Computed values

[r²SCAN+rVV10] lithium bismuth oxide (LiBiO2) (space group P4/nmm), (001) slab: E_surf = 0.21 J m-2
[r²SCAN] Ti8Rh7Al15 (space group Imm2), (031) surface: E_surf = 2.12 J m-2
[r²SCAN+rVV10] half-Heusler BiPdSc, (110) slab: E_surf = 1.33 J m-2
[r²SCAN] lithium barium hafnium sulfide (Li2Ba2HfS5) (space group C2/m), (31-1) slab: E_surf = 0.39 J m-2